{"compound": "TlCdCrCl6", "space_group": "P312", "system": "neutral Cl interstitial, 27-atom cell", "method": "DFT-r2SCAN", "total magnetic moment per cell [μB]": 8, "largest atomic spin magnetic moment [μB]": 2.770}
{"compound": "scheelite-type LuVO4", "space_group": "#88", "system": "point defect Dy_Lu, 1 in 4", "method": "PBEsol+SOC", "total magnetic moment per cell [μB]": 4.909, "largest atomic spin magnetic moment [μB]": 4.769, "largest orbital moment magnitude on any atom [μB]": 2.198}
{"compound": "beta-TaNO", "space_group": "P21/c", "system": "Ru substituting for Ta, 1 in 8", "method": "DFT-r2SCAN", "total magnetic moment per cell [μB]": 1, "largest atomic spin magnetic moment [μB]": 0.741}
{"compound": "Cs2GeCl5Br", "space_group": "#107", "system": "point defect Se_Br, 1 in 4", "method": "DFT-PBEsol", "total magnetic moment per cell [μB]": 1, "largest atomic spin magnetic moment [μB]": 0.504}
{"compound": "RaB2PbO6", "space_group": "R-3", "system": "Zn replacing B, 1 out of 8", "method": "r²SCAN+rVV10", "total magnetic moment per cell [μB]": 1, "largest atomic spin magnetic moment [μB]": 0.204}
{"compound": "delafossite ScCuO2", "space_group": "#166", "system": "point defect As_O, 3.85% As", "method": "optPBE-vdW", "total magnetic moment per cell [μB]": 0.998, "largest atomic spin magnetic moment [μB]": 0.167}
{"compound": "Ba2In2O5", "space_group": "#25", "system": "neutral point defect H_i, 36-atom cell", "method": "DFT-r2SCAN", "total magnetic moment per cell [μB]": 1, "largest atomic spin magnetic moment [μB]": 0.151}
{"compound": "Nb2Co2GaBi", "space_group": "I-42d", "system": "neutral Nb vacancy, 24-atom cell", "method": "r²SCAN+rVV10", "remark": "doubtful", "total magnetic moment per cell [μB]": 0.334, "largest atomic spin magnetic moment [μB]": 0.904}